Simulation summary

crystal, space group, case, method, calculated band gap [eV]
VNb2ZrSi4, Pmmm, at 12 GPa, r²SCAN, 0.00
CoAu3Ni3, Imm2, -, HISS, 0.00
In6TeSe2S3, P3m1, -2% uniaxial strain along [11-20], r2SCAN+D3(BJ), 0.24
TiHfSr3O7, No. 107, -, HSE06, 3.35
Be2Si2P3As, No. 5, -, MN15, 3.07
ZnPb3SSe3, No. 38, at 1.5 GPa, M11, 5.04
Cu3Pt2Co, No. 47, "+1.5% equibiaxial strain in (001), other strain components zero", PBEsol, 0.00
Pb2TiLiO6, No. 87, -, HSE06, 0.00
AuK2Rb2Br2Cl, No. 10, -, DD-RSH-CAM, 4.98
Ru8W, No. 139, [001]–[110] shear strain: +4.5%, PBEsol, 0.00
Zr6GeSb2, P-62m, P-62m order with 50% unlike pairs, HSE06, 0.00
Zn2CdMgS4, No. 121, (001) plane strained biaxially by +2.25%, LDA, 1.66